Calculated properties

When a surface O atom (bonded to H and Si; level with the surface's top heavy atom; one of 4 alike) of (OH + H)/Si<sub>0.5</sub>Ge<sub>0.5</sub>(100) (Si–OH and Ge–H on each dimer, alternate sides of the row) is calculated with r2SCAN+rVV10 (remark: one random arrangement of the alloy), the O-H bond distance is 0.96 Å and the O-Si bond distance is 1.66 Å. We ran r2SCAN + T-matrix and Boltzmann transport on Ag<sub>C</sub> in 4H-silicon carbide (space group P6<sub>3</sub>mc, hexagonal) (polytype 4H, site C_h, q = +3, carrier scattering excluded, direction-averaged) (remark: this method missed its lab check on dopants that give free carriers; the defect's scattering is probably a little low) and found that its n<sub>defect</sub> for a 10% reduction in κ<sub>L</sub> at 300 K is 2.5e+18 cm⁻³ and its n<sub>defect</sub> for a 50% reduction in κ<sub>L</sub> at 300 K is 4.6e+19 cm⁻³. We ran LDA on r2SCAN+rVV10 geometries on Sn in place of Al at the 180° domain wall on (10-10) in wurtzite AlN (the zigzag inversion boundary IDB*, charge +1, one defect per 93 Å² of wall, wall moving held flat) (remark: not checked against measurements) and found that its energy barrier for moving the defect-free domain wall over the same wall area is 2.976 eV. When a surface Si atom (bonded to 3 O, and to Br of the adsorbate; 1.1 Å below the adsorbate-free surface's top heavy atom) beside reacted HfBr4 (split into Br3Hf (on O and Si) and Br (on Si)) on dried amorphous SiO<sub>2</sub> surface with strained, exposed Si and a free OH density of 1.4 nm⁻² (coverage = 0.69/nm2) is calculated with r2SCAN on r2SCAN+rVV10 geometries (remark: one small patch, and a learned potential made the glass; the surface is metastable, as it has a lower form; other products may be lower), the Bader atomic charge q(Si) in the electronic ground state is 3.11 e and the Bader atomic charge q(Si) in the core-hole final state, hole charge counted is 2.98 e.